Calculated properties

formula  space group  method  calculated band gap [eV]
Ag2Si2O5  Pbcn, #60  DFT-HSE06  2.9